With transition-state theory on r²SCAN+rVV10 (no better than guessing on published processes), we obtain for the initial uptake of RuO4 after the inhibitor butyl(dimethylamino)dimethylsilane (100 Pa; a layer with a one-molecule gap in each cell wherever it stays, which leaves SiOCH with none) on bare Ru(0001) surface versus a methylated amorphous SiO$_2$ surface used to model SiOCH, with 2.8 Si-CH$_3$ and 1.4 OH per nm² (precursor pressure at the surface 10 Pa) (remark: this method missed its lab check on sticking probabilities; first steps on ideal surfaces, not a film's selectivity; one patch of a glass that a learned potential made; the slab may have a lower form; this approach missed its lab check on selectivity; uptake on Ru(0001) may be too high; uptake on SiOCH may be too low) a log10[uptake rate on Ru(0001) / uptake rate on SiOCH] at 150 °C of 13.2, a log10[uptake rate on Ru(0001) / uptake rate on SiOCH] at 250 °C of 11.5 and a log10[uptake rate on Ru(0001) / uptake rate on SiOCH] at 350 °C of 10.2.